Calculated properties

CaCuNiSi2 (space group I-4m2), neutral Ni vacancy (V_Ni), pure-element reservoirs, 25-atom supercell by SevenNet-l3i5 (machine-learned potential) -> formation enthalpy 1.63 eV
Tl2HgSe2 (space group Pbam), (010) surface, 17.1 Å film by HSE06 hybrid DFT -> VBM depth below vacuum 5.44 eV
Ir2Pt (space group Cmcm), (010) surface, 11.6 Å thick film by r2SCAN meta-GGA -> near-Fermi-level density of states (DOS, window half-width ≈ 0.2 eV) 1.031 states/eV per atom
MoSeTe3Ti (space group P3m1), neutral Te vacancy (V_Te) (site 2 of 6), 36-atom simulation cell by optB88-vdW (remark: doubtful: the cell, or its vacuum, may be too small for this result) -> near-Fermi-level density of states (DOS, window half-width ≈ 0.4 eV) 0.373 states/eV per atom